Simulation summary

Within r2SCAN+rVV10, BiNd [Fm-3m, no. 225] is found to have a modulus of rigidity of 34.2 GPa, an elastic modulus (E) of 85.5 GPa, a Poisson ratio of 0.25, a density of 8.66 g/cc, a K of 57.2 GPa and a universal anisotropy index (5G_V/G_R + K_V/K_R − 6) of 1.6.
Within r2SCAN+rVV10, ordered BaTe0.2Se0.8 [Immm, no. 71] is found to have a modulus of rigidity of 22.3 GPa, an elastic modulus (E) of 56.2 GPa, a Poisson ratio of 0.26, a density of 5.01 g/cc, a K of 38.5 GPa and a universal anisotropy index (5G_V/G_R + K_V/K_R − 6) of 1.2.